Computed values

PBEsol gives KYIn2I3Cl3 (P1) (remark: doubtful: the cell and its end members may not have kept one structure) an energy of mixing from KYIn2Cl6 and KYIn2I6 in the R3 structure of -1.576 meV/atom.
PBEsol predicts that KYIn2I2Cl4 (P1) (remark: doubtful: the cell and its end members may not have kept one structure) has an energy of mixing from KYIn2Cl6 and KYIn2I6 in the R3 structure of 4.424 meV/atom.
BEEF-vdW gives KYIn2I5Cl (P1) an energy of mixing from KYIn2Cl6 and KYIn2I6 in the R3 structure of 1.610 meV/atom.